Computed values

r2SCAN+U and HSE06 gives SnNiO3 [R3c] a max. polar LO freq. of 700 1/cm.
DFT (r2SCAN) predicts that AlPtTa [F-43m] has a max. polar LO freq. of 296 1/cm.
DFT (r2SCAN) predicts that CaSiO3 [Imma] has a max. polar LO freq. of 895 1/cm.
DFT (r2SCAN) gives Ti4Lu2O11 [C2/c] a max. polar LO freq. of 820 1/cm.
DFT (r2SCAN) gives TiK2F6 [P-3m1] a max. polar LO freq. of 678 1/cm.
r2SCAN and r2SCAN+rVV10 predicts that CdMg3Te4 [P-4m2] has a max. polar LO freq. of 288 1/cm.
r2SCAN and HSE06 predicts that Fe2Ba2OS2F2 [I4/mmm] has a max. polar LO freq. of 475 1/cm.
DFT (r2SCAN) predicts that NbBiO4 [I41/a] has a max. polar LO freq. of 801 1/cm.
r2SCAN and r2SCAN+rVV10 gives YRbS2 [R-3m] a max. polar LO freq. of 318 1/cm.
r2SCAN and r2SCAN+rVV10 gives BiSr2Ba2SbO [I4mm] a max. polar LO freq. of 293 1/cm.
DFT (r2SCAN) gives Cu3P11 [Cm] a max. polar LO freq. of 498 1/cm.
PBEsol+U gives Ru4BiY3O14 [R-3m] a max. polar LO freq. of 679 1/cm.